First-principles data

Bi7SbO12 [P1] by r²SCAN → average distance from Sb to its 5 nearest neighbors 2.239 Å
Ti4Bi2SbAs5 [Pm] by r²SCAN → average distance from Sb to its 5 nearest neighbors 2.842 Å, average distance from As to its 5 nearest neighbors 2.761 Å
Ca2SbN3 [C2/c] by HSE → average distance from Sb to its 5 nearest neighbors 2.114 Å
Ba2Pt2SnSbGe4 [Amm2] by r²SCAN → average distance from Sb to its 5 nearest neighbors 2.842 Å